Relaxed structures from a DFT study of Al(iPr-amd)(C2H5)2 adsorbed on Al-terminated Ni2Al3(10-11)

They can include metastable forms and reference structures, such as a clean host or a free molecule. Learned potentials proposed many of the starting structures, and made any amorphous part.

A slab (Al97C12H27N2Ni48), relaxed in rev-vdW-DF2 with the first 80 atoms held:
186
Lattice="14.4624 0 0 -5.5086 13.3723 0 0 0 30" pbc="T T F"
Al 3.022 0.398 6
Al 11.372 2.069 6
Al 5.26 3.741 6
Al -0.852 5.412 6
Al 7.498 7.084 6
Al 1.386 8.755 6
Al 9.737 10.427 6
Al 3.625 12.099 6
Al 5.679 1.039 6.107
Al 8.526 1.554 6.054
Al -0.432 2.711 6.107
Al 2.414 3.226 6.054
Al 7.918 4.382 6.107
Al 10.764 4.897 6.054
Al 1.806 6.054 6.107
Al 4.652 6.569 6.054
Al 10.156 7.725 6.107
Al -1.46 8.24 6.054
Al 4.044 9.397 6.107
Al 6.891 9.912 6.054
Al -2.068 11.068 6.107
Al 0.779 11.583 6.054
Al 6.283 12.74 6.107
Al -5.333 13.255 6.054
Ni 1.365 1.507 7.418
Ni 9.716 3.178 7.418
Ni 3.604 4.85 7.418
Ni -2.508 6.521 7.418
Ni 5.842 8.193 7.418
Ni -0.27 9.864 7.418
Ni 8.081 11.536 7.418
Ni 1.969 13.207 7.418
Ni 10.133 0.478 7.528
Ni 4.022 2.149 7.528
Ni 12.372 3.821 7.528
Ni 6.26 5.492 7.528
Ni 0.148 7.164 7.528
Ni 8.498 8.835 7.528
Ni 2.386 10.507 7.528
Ni -3.725 12.178 7.528
Al 5.819 0.945 8.839
Al -0.292 2.617 8.839
Al 8.058 4.288 8.839
Al 1.946 5.96 8.839
Al 10.296 7.631 8.839
Al 4.184 9.303 8.839
Al -1.928 10.974 8.839
Al 6.423 12.646 8.839
Al 2.973 0.43 8.892
Al 8.477 1.587 8.946
Al 11.324 2.102 8.892
Al 2.365 3.258 8.946
Al 5.212 3.773 8.892
Al 10.716 4.929 8.946
Al -0.9 5.445 8.892
Al 4.604 6.601 8.946
Al 7.45 7.116 8.892
Al -1.508 8.273 8.946
Al 1.338 8.788 8.892
Al 6.843 9.944 8.946
Al 9.689 10.459 8.892
Al 0.73 11.616 8.946
Al 3.577 12.131 8.892
Al -5.381 13.287 8.946
Ni 10.275 0.383 10.257
Ni 4.163 2.054 10.257
Ni 12.514 3.726 10.257
Ni 6.402 5.397 10.257
Ni 0.29 7.069 10.257
Ni 8.64 8.74 10.257
Ni 2.529 10.412 10.257
Ni -3.583 12.083 10.257
Ni 12.932 1.025 10.366
Ni 6.82 2.696 10.366
Ni 0.708 4.368 10.366
Ni 9.058 6.04 10.366
Ni 2.946 7.711 10.366
Ni -3.166 9.383 10.366
Ni 5.185 11.054 10.366
Ni -0.927 12.726 10.366
Al 8.571 1.49 11.641
Al 2.495 3.185 11.644
Al 4.741 6.524 11.634
Al -1.383 8.223 11.639
Al 6.968 9.848 11.637
Al -5.266 13.195 11.643
Al 2.903 0.477 11.687
Al -0.341 2.648 11.719
Al 8.027 4.285 11.728
Al 10.848 4.84 11.662
Al 1.93 5.978 11.702
Al 10.286 7.662 11.729
Al 1.291 8.809 11.748
Al 4.138 9.334 11.75
Al 0.874 11.519 11.702
Al 3.539 12.167 11.749
Al 6.401 12.656 11.706
Al 5.753 0.986 11.793
Al 11.269 2.118 11.78
Al 5.18 3.812 11.774
Al -0.938 5.488 11.777
Al 7.428 7.131 11.787
Al 9.64 10.475 11.771
Al -1.992 11.021 11.794
Ni 13.092 0.912 13.202
Ni 1.262 1.576 13.217
Ni 0.869 4.269 13.192
Ni 9.223 5.928 13.19
Ni 3.156 7.578 13.195
Ni 5.387 10.914 13.192
Ni -0.759 12.611 13.197
Ni 6.99 2.505 13.317
Ni 9.618 3.229 13.297
Ni 3.504 4.907 13.271
Ni -2.592 6.591 13.295
Ni 5.794 8.226 13.277
Ni -2.922 9.293 13.315
Ni -0.325 9.948 13.279
Ni 7.997 11.609 13.279
Ni 1.868 13.227 13.281
Al 3.016 0.404 14.303
Al 8.9 1.251 14.349
Al -1.033 8.006 14.345
Al 2.61 3.067 14.434
Al 1.67 6.173 14.433
Al 4.974 6.316 14.401
Al 1.52 8.878 14.408
Al 7.236 9.718 14.408
Al 9.856 10.535 14.448
Al 3.564 11.932 14.409
Al 6.125 12.817 14.438
Al -5.087 13.127 14.431
Al 11.425 2.119 14.497
Al -0.45 2.726 14.498
Al 5.19 3.577 14.453
Al 7.788 4.431 14.463
Al 10.964 4.763 14.462
Al -0.879 5.345 14.494
Al 7.534 7.066 14.517
Al 10.07 7.816 14.467
Al 4.108 9.356 14.549
Al 0.908 11.497 14.667
Al 5.684 0.871 14.797
Al -1.915 11.123 14.794
H 2.272 1.678 16.565
H 8.052 1.817 16.559
H -1.857 8.546 16.558
C 0.242 11.941 16.572
N 5.608 0.132 16.704
N -1.252 11.453 16.699
H -4.907 13.072 16.864
H 8.439 0.12 16.998
H -0.141 8.848 16.99
H 5.965 2.885 17.118
H -3.649 10.087 17.107
C 7.949 1.039 17.342
C -1.177 8.943 17.337
C 2.262 1.022 17.453
H 1.214 10.245 17.494
H 2.186 11.697 17.484
C 0.852 0.452 17.643
H 0.07 1.23 17.605
C 1.159 11.334 17.628
Al -1.651 13.176 17.609
C 6.477 0.85 17.713
C -1.572 10.373 17.707
C 5.877 2.23 18
C -3.074 10.402 17.994
H 8.507 1.412 18.216
H -1.301 8.286 18.213
H 2.473 1.71 18.298
H 4.814 2.189 18.278
H -3.431 11.4 18.287
H 6.453 0.269 18.647
H -1.047 10.624 18.642
H -4.769 13.295 18.602
H 0.875 11.532 18.674
H 6.422 2.71 18.827
H -3.317 9.708 18.813
C -1.335 13.04 19.604
H 4.651 0.628 19.876
H -0.585 12.279 19.883
H 2.193 0.279 20.341
H -3.051 11.902 20.405
C -2.556 12.877 20.529
H -2.28 12.957 21.593

A slab (Al97C12H27N2Ni48), relaxed in rev-vdW-DF2 with the first 80 atoms held:
186
Lattice="14.4624 0 0 -5.5086 13.3723 0 0 0 30" pbc="T T F"
Al 3.022 0.398 6
Al 11.372 2.069 6
Al 5.26 3.741 6
Al -0.852 5.412 6
Al 7.498 7.084 6
Al 1.386 8.755 6
Al 9.737 10.427 6
Al 3.625 12.099 6
Al 5.679 1.039 6.107
Al 8.526 1.554 6.054
Al -0.432 2.711 6.107
Al 2.414 3.226 6.054
Al 7.918 4.382 6.107
Al 10.764 4.897 6.054
Al 1.806 6.054 6.107
Al 4.652 6.569 6.054
Al 10.156 7.725 6.107
Al -1.46 8.24 6.054
Al 4.044 9.397 6.107
Al 6.891 9.912 6.054
Al -2.068 11.068 6.107
Al 0.779 11.583 6.054
Al 6.283 12.74 6.107
Al -5.333 13.255 6.054
Ni 1.365 1.507 7.418
Ni 9.716 3.178 7.418
Ni 3.604 4.85 7.418
Ni -2.508 6.521 7.418
Ni 5.842 8.193 7.418
Ni -0.27 9.864 7.418
Ni 8.081 11.536 7.418
Ni 1.969 13.207 7.418
Ni 10.133 0.478 7.528
Ni 4.022 2.149 7.528
Ni 12.372 3.821 7.528
Ni 6.26 5.492 7.528
Ni 0.148 7.164 7.528
Ni 8.498 8.835 7.528
Ni 2.386 10.507 7.528
Ni -3.725 12.178 7.528
Al 5.819 0.945 8.839
Al -0.292 2.617 8.839
Al 8.058 4.288 8.839
Al 1.946 5.96 8.839
Al 10.296 7.631 8.839
Al 4.184 9.303 8.839
Al -1.928 10.974 8.839
Al 6.423 12.646 8.839
Al 2.973 0.43 8.892
Al 8.477 1.587 8.946
Al 11.324 2.102 8.892
Al 2.365 3.258 8.946
Al 5.212 3.773 8.892
Al 10.716 4.929 8.946
Al -0.9 5.445 8.892
Al 4.604 6.601 8.946
Al 7.45 7.116 8.892
Al -1.508 8.273 8.946
Al 1.338 8.788 8.892
Al 6.843 9.944 8.946
Al 9.689 10.459 8.892
Al 0.73 11.616 8.946
Al 3.577 12.131 8.892
Al -5.381 13.287 8.946
Ni 10.275 0.383 10.257
Ni 4.163 2.054 10.257
Ni 12.514 3.726 10.257
Ni 6.402 5.397 10.257
Ni 0.29 7.069 10.257
Ni 8.64 8.74 10.257
Ni 2.529 10.412 10.257
Ni -3.583 12.083 10.257
Ni 12.932 1.025 10.366
Ni 6.82 2.696 10.366
Ni 0.708 4.368 10.366
Ni 9.058 6.04 10.366
Ni 2.946 7.711 10.366
Ni -3.166 9.383 10.366
Ni 5.185 11.054 10.366
Ni -0.927 12.726 10.366
Al 8.617 1.514 11.637
Al 2.502 3.185 11.615
Al 10.846 4.845 11.64
Al 4.712 6.524 11.644
Al 6.947 9.853 11.637
Al 0.85 11.527 11.619
Al 5.795 0.971 11.707
Al -0.307 2.633 11.708
Al 8.037 4.311 11.727
Al 10.267 7.646 11.713
Al -1.351 8.174 11.713
Al -1.951 10.995 11.709
Al 6.39 12.651 11.721
Al -5.251 13.196 11.654
Al 2.932 0.46 11.766
Al 11.296 2.126 11.79
Al 5.19 3.8 11.768
Al -0.953 5.454 11.753
Al 1.875 6.017 11.805
Al 7.405 7.14 11.765
Al 1.298 8.822 11.79
Al 4.118 9.329 11.792
Al 9.636 10.487 11.765
Al 3.542 12.169 11.762
Ni -3.026 9.299 13.134
Ni 13.096 0.918 13.194
Ni 7.018 2.574 13.196
Ni 0.933 4.245 13.199
Ni 3.542 4.882 13.218
Ni 9.267 5.915 13.207
Ni -0.759 12.624 13.162
Ni 1.887 13.281 13.239
Ni 1.271 1.551 13.264
Ni 9.662 3.243 13.293
Ni -2.565 6.615 13.252
Ni 3.094 7.581 13.319
Ni 5.758 8.246 13.296
Ni -0.363 9.887 13.267
Ni 5.356 10.883 13.279
Ni 7.987 11.603 13.274
Al 1.021 11.411 14.335
Al 8.834 1.337 14.41
Al -0.515 2.832 14.435
Al 2.733 2.999 14.352
Al 11.144 4.736 14.411
Al -0.69 5.58 14.393
Al 4.947 6.355 14.378
Al 7.242 9.685 14.366
Al 3.588 11.998 14.44
Al -5.112 13.108 14.449
Al 3.017 0.348 14.474
Al 5.607 1.08 14.465
Al 11.408 2.075 14.517
Al 5.307 3.724 14.477
Al 7.887 4.407 14.489
Al 7.544 7.041 14.454
Al 10.112 7.781 14.489
Al 9.785 10.464 14.475
Al -2.089 11.103 14.483
Al 6.168 12.802 14.454
Al 1.341 8.729 14.579
Al -1.504 8.276 14.724
Al 4.01 9.309 14.744
Al 1.967 5.904 14.815
H -0.098 10.273 16.442
Al -0.017 7.232 16.525
H 6.305 10.192 16.51
H 2.694 3.275 16.685
N 1.345 8.803 16.703
C 2.478 5.46 16.77
H 3.578 5.593 16.819
H 6.208 7.589 16.831
N 3.734 8.987 16.817
H 2.194 11.381 16.931
H 1.047 3.821 17.087
C 2.116 4.05 17.236
C 0.541 9.984 17.299
C 2.581 8.704 17.385
H 5.175 11.206 17.43
H 2.074 6.169 17.513
C 5.769 10.281 17.47
H -0.779 5.127 17.627
C 1.412 11.184 17.679
H 0.774 12.08 17.74
C 5.71 7.769 17.796
C 4.902 9.063 17.761
H 5.08 6.895 18.017
C -0.72 6.141 18.064
H -1.774 6.476 18.121
H -1.078 8.81 18.219
H 2.351 3.869 18.3
H 6.531 10.38 18.257
C -0.419 9.66 18.447
H 6.491 7.838 18.568
H -1.074 10.535 18.587
H 1.891 11.059 18.663
C 2.485 8.304 18.842
H 4.499 9.236 18.767
H 1.509 7.856 19.034
H 3.255 7.571 19.117
H 0.095 9.476 19.401
H 0.898 5.685 19.482
C -0.145 6.038 19.48
H 2.595 9.172 19.513
H -0.174 7.003 20.012
H -0.721 5.326 20.095

A slab (Al97C12H27N2Ni48), relaxed in rev-vdW-DF2 with the first 80 atoms held:
186
Lattice="14.4624 0 0 -5.5086 13.3723 0 0 0 30" pbc="T T F"
Al 3.022 0.398 6
Al 11.372 2.069 6
Al 5.26 3.741 6
Al -0.852 5.412 6
Al 7.498 7.084 6
Al 1.386 8.755 6
Al 9.737 10.427 6
Al 3.625 12.099 6
Al 5.679 1.039 6.107
Al 8.526 1.554 6.054
Al -0.432 2.711 6.107
Al 2.414 3.226 6.054
Al 7.918 4.382 6.107
Al 10.764 4.897 6.054
Al 1.806 6.054 6.107
Al 4.652 6.569 6.054
Al 10.156 7.725 6.107
Al -1.46 8.24 6.054
Al 4.044 9.397 6.107
Al 6.891 9.912 6.054
Al -2.068 11.068 6.107
Al 0.779 11.583 6.054
Al 6.283 12.74 6.107
Al -5.333 13.255 6.054
Ni 1.365 1.507 7.418
Ni 9.716 3.178 7.418
Ni 3.604 4.85 7.418
Ni -2.508 6.521 7.418
Ni 5.842 8.193 7.418
Ni -0.27 9.864 7.418
Ni 8.081 11.536 7.418
Ni 1.969 13.207 7.418
Ni 10.133 0.478 7.528
Ni 4.022 2.149 7.528
Ni 12.372 3.821 7.528
Ni 6.26 5.492 7.528
Ni 0.148 7.164 7.528
Ni 8.498 8.835 7.528
Ni 2.386 10.507 7.528
Ni -3.725 12.178 7.528
Al 5.819 0.945 8.839
Al -0.292 2.617 8.839
Al 8.058 4.288 8.839
Al 1.946 5.96 8.839
Al 10.296 7.631 8.839
Al 4.184 9.303 8.839
Al -1.928 10.974 8.839
Al 6.423 12.646 8.839
Al 2.973 0.43 8.892
Al 8.477 1.587 8.946
Al 11.324 2.102 8.892
Al 2.365 3.258 8.946
Al 5.212 3.773 8.892
Al 10.716 4.929 8.946
Al -0.9 5.445 8.892
Al 4.604 6.601 8.946
Al 7.45 7.116 8.892
Al -1.508 8.273 8.946
Al 1.338 8.788 8.892
Al 6.843 9.944 8.946
Al 9.689 10.459 8.892
Al 0.73 11.616 8.946
Al 3.577 12.131 8.892
Al -5.381 13.287 8.946
Ni 10.275 0.383 10.257
Ni 4.163 2.054 10.257
Ni 12.514 3.726 10.257
Ni 6.402 5.397 10.257
Ni 0.29 7.069 10.257
Ni 8.64 8.74 10.257
Ni 2.529 10.412 10.257
Ni -3.583 12.083 10.257
Ni 12.932 1.025 10.366
Ni 6.82 2.696 10.366
Ni 0.708 4.368 10.366
Ni 9.058 6.04 10.366
Ni 2.946 7.711 10.366
Ni -3.166 9.383 10.366
Ni 5.185 11.054 10.366
Ni -0.927 12.726 10.366
Al 4.729 6.525 11.64
Al -1.382 8.188 11.648
Al 6.986 9.848 11.641
Al -5.26 13.199 11.636
Al 2.914 0.453 11.745
Al 8.613 1.481 11.715
Al -0.322 2.635 11.705
Al 2.494 3.174 11.664
Al 8.04 4.284 11.722
Al 10.837 4.842 11.65
Al 1.918 5.983 11.707
Al 10.263 7.653 11.739
Al 4.15 9.324 11.717
Al -1.914 10.979 11.698
Al 0.883 11.525 11.719
Al 3.516 12.172 11.69
Al 6.395 12.668 11.711
Al 5.772 0.976 11.753
Al 11.276 2.135 11.775
Al 5.168 3.819 11.753
Al -0.936 5.467 11.788
Al 7.416 7.127 11.781
Al 1.289 8.817 11.783
Al 9.669 10.484 11.783
Ni 13.109 0.895 13.201
Ni 6.97 2.567 13.228
Ni 0.858 4.268 13.21
Ni 9.239 5.909 13.217
Ni 3.128 7.611 13.213
Ni -2.972 9.26 13.222
Ni 5.378 10.928 13.158
Ni -0.748 12.633 13.229
Ni 1.883 13.253 13.228
Ni 1.249 1.588 13.255
Ni 3.488 4.933 13.26
Ni -2.584 6.567 13.291
Ni 5.771 8.238 13.274
Ni 8.017 11.58 13.266
Ni 9.563 3.167 13.364
Ni -0.322 10.012 13.365
Al 3.634 12.09 14.306
Al 3.062 0.509 14.405
Al 11.252 1.906 14.449
Al -0.595 2.769 14.447
Al 5.193 3.679 14.425
Al 7.774 4.455 14.447
Al 11.048 4.641 14.406
Al 1.681 6.186 14.446
Al 4.949 6.358 14.412
Al -1.108 8.062 14.395
Al 7.117 9.759 14.444
Al -2.23 11.204 14.382
Al -4.996 13.045 14.399
Al 2.595 3.111 14.476
Al -0.849 5.401 14.519
Al 7.545 7.106 14.496
Al 10.135 7.736 14.513
Al 1.481 8.931 14.47
Al 4.042 9.447 14.482
Al 9.724 10.36 14.498
Al 6.257 12.726 14.466
Al 5.693 1.028 14.612
Al 8.522 1.347 14.779
Al 0.963 11.663 14.826
C 6.307 0.615 16.537
H 8.054 3.267 16.544
H -1.28 10.567 16.602
H 5.039 12.234 16.602
N 7.779 1.157 16.706
N 1.014 12.441 16.714
H 10.232 1.906 16.976
H -1.831 12.223 17.015
H 4.107 9.881 17.094
H 0.935 9.723 17.19
H 5.103 2.233 17.304
C 8.141 2.485 17.341
H 4.325 0.672 17.365
C -1.255 11.36 17.373
C 5.291 1.173 17.522
C 4.508 11.993 17.542
C 9.62 2.413 17.739
C 0.19 11.695 17.745
Al 2.714 12.882 17.689
H 5.709 10.162 17.813
C 4.656 10.495 17.835
H 10.027 3.427 17.869
C 0.914 10.386 18.071
H 6.361 3.435 18.235
H -1.779 10.954 18.253
H 5.071 12.564 18.312
H 1.955 10.543 18.392
C 7.347 3.059 18.523
H 5.558 1.078 18.586
H 9.745 1.871 18.689
H 0.161 12.304 18.66
H 4.252 10.219 18.821
H 7.919 3.92 18.903
H 0.393 9.855 18.882
H 7.236 2.343 19.346
C 2.405 13.155 19.665
H 6.893 0.131 19.905
H 8.556 0.65 19.912
H 2.14 11.142 20.531
H 3.822 11.693 20.493
C 2.784 12.028 20.642
H 2.702 12.347 21.694

A slab (Al97C12H27N2Ni48), relaxed in rev-vdW-DF2 with the first 80 atoms held:
186
Lattice="14.4624 0 0 -5.5086 13.3723 0 0 0 30" pbc="T T F"
Al 3.022 0.398 6
Al 11.372 2.069 6
Al 5.26 3.741 6
Al -0.852 5.412 6
Al 7.498 7.084 6
Al 1.386 8.755 6
Al 9.737 10.427 6
Al 3.625 12.099 6
Al 5.679 1.039 6.107
Al 8.526 1.554 6.054
Al -0.432 2.711 6.107
Al 2.414 3.226 6.054
Al 7.918 4.382 6.107
Al 10.764 4.897 6.054
Al 1.806 6.054 6.107
Al 4.652 6.569 6.054
Al 10.156 7.725 6.107
Al -1.46 8.24 6.054
Al 4.044 9.397 6.107
Al 6.891 9.912 6.054
Al -2.068 11.068 6.107
Al 0.779 11.583 6.054
Al 6.283 12.74 6.107
Al -5.333 13.255 6.054
Ni 1.365 1.507 7.418
Ni 9.716 3.178 7.418
Ni 3.604 4.85 7.418
Ni -2.508 6.521 7.418
Ni 5.842 8.193 7.418
Ni -0.27 9.864 7.418
Ni 8.081 11.536 7.418
Ni 1.969 13.207 7.418
Ni 10.133 0.478 7.528
Ni 4.022 2.149 7.528
Ni 12.372 3.821 7.528
Ni 6.26 5.492 7.528
Ni 0.148 7.164 7.528
Ni 8.498 8.835 7.528
Ni 2.386 10.507 7.528
Ni -3.725 12.178 7.528
Al 5.819 0.945 8.839
Al -0.292 2.617 8.839
Al 8.058 4.288 8.839
Al 1.946 5.96 8.839
Al 10.296 7.631 8.839
Al 4.184 9.303 8.839
Al -1.928 10.974 8.839
Al 6.423 12.646 8.839
Al 2.973 0.43 8.892
Al 8.477 1.587 8.946
Al 11.324 2.102 8.892
Al 2.365 3.258 8.946
Al 5.212 3.773 8.892
Al 10.716 4.929 8.946
Al -0.9 5.445 8.892
Al 4.604 6.601 8.946
Al 7.45 7.116 8.892
Al -1.508 8.273 8.946
Al 1.338 8.788 8.892
Al 6.843 9.944 8.946
Al 9.689 10.459 8.892
Al 0.73 11.616 8.946
Al 3.577 12.131 8.892
Al -5.381 13.287 8.946
Ni 10.275 0.383 10.257
Ni 4.163 2.054 10.257
Ni 12.514 3.726 10.257
Ni 6.402 5.397 10.257
Ni 0.29 7.069 10.257
Ni 8.64 8.74 10.257
Ni 2.529 10.412 10.257
Ni -3.583 12.083 10.257
Ni 12.932 1.025 10.366
Ni 6.82 2.696 10.366
Ni 0.708 4.368 10.366
Ni 9.058 6.04 10.366
Ni 2.946 7.711 10.366
Ni -3.166 9.383 10.366
Ni 5.185 11.054 10.366
Ni -0.927 12.726 10.366
Al 8.612 1.501 11.642
Al 2.488 3.165 11.646
Al 4.736 6.533 11.623
Al -1.389 8.189 11.628
Al 6.964 9.848 11.633
Al 0.863 11.525 11.645
Al -5.248 13.208 11.639
Al 5.783 0.967 11.728
Al -0.329 2.64 11.724
Al 10.834 4.851 11.651
Al 1.915 5.981 11.714
Al 4.16 9.321 11.723
Al -1.961 10.988 11.728
Al 6.389 12.673 11.718
Al 2.938 0.45 11.779
Al 11.287 2.13 11.757
Al 5.158 3.797 11.754
Al 8.006 4.333 11.771
Al -0.944 5.47 11.774
Al 7.42 7.138 11.829
Al 10.256 7.657 11.752
Al 1.307 8.806 11.784
Al 9.651 10.496 11.752
Al 3.543 12.155 11.773
Ni 13.114 0.905 13.19
Ni 6.985 2.575 13.171
Ni 9.644 3.219 13.226
Ni 0.872 4.245 13.191
Ni 3.142 7.582 13.213
Ni -2.98 9.234 13.241
Ni 5.381 10.945 13.202
Ni 8.006 11.607 13.238
Ni -0.746 12.605 13.198
Ni 1.288 1.561 13.281
Ni 3.499 4.903 13.252
Ni 9.212 5.953 13.258
Ni -2.599 6.57 13.282
Ni 5.775 8.247 13.286
Ni -0.334 9.923 13.271
Ni 1.898 13.258 13.272
Al 5.007 6.323 14.325
Al -1.099 8.003 14.346
Al 8.756 1.412 14.448
Al 2.664 3.064 14.437
Al 10.987 4.716 14.433
Al 7.238 9.694 14.356
Al 9.766 10.426 14.43
Al 1.055 11.413 14.436
Al -5.064 13.075 14.43
Al 3.058 0.395 14.49
Al 5.65 1.065 14.508
Al 11.378 2.042 14.457
Al -0.492 2.73 14.495
Al 5.263 3.696 14.451
Al -0.862 5.349 14.481
Al 1.717 6.105 14.469
Al 1.449 8.766 14.503
Al 4.014 9.444 14.468
Al -2.118 11.107 14.48
Al 3.67 12.112 14.48
Al 6.26 12.768 14.497
Al 7.918 4.325 14.593
Al 10.144 7.72 14.627
Al 7.539 7.046 14.767
H -2.497 8.565 16.263
H 4.901 7.46 16.551
N 10.141 7.731 16.631
H 6.195 9.442 16.781
N 7.875 7.052 16.878
H 10.1 3.44 17.063
Al 8.085 4.854 17.117
H 10.699 5.085 17.051
H 5.405 5.878 17.243
H -1.982 6.339 17.189
C -3.029 8.252 17.186
C 5.365 6.96 17.418
C 9.112 7.458 17.409
H -3.902 10.222 17.53
C 9.996 4.413 17.586
C 6.729 7.56 17.747
C 6.635 9.09 17.73
C -2.116 7.213 17.843
H 7.609 9.584 17.853
H 5.806 3.953 18.043
H -1.125 7.67 17.991
C -3.159 9.552 17.99
H -2.19 10.074 17.968
H 4.69 7.136 18.271
H 7.224 3.04 18.494
C 6.821 4.075 18.462
H 5.969 9.433 18.538
H -2.469 6.857 18.82
H 6.944 7.245 18.776
C 9.23 7.534 18.916
C 10.463 4.205 19.035
H -3.425 9.397 19.044
H 11.502 3.838 19.089
H 10.268 7.454 19.233
H 8.827 8.479 19.311
H 8.676 6.712 19.386
H 9.832 3.459 19.543
H 10.416 5.125 19.638
C 6.729 4.606 19.9
H 6.227 5.586 19.946
H 7.724 4.727 20.36
H 6.155 3.934 20.56
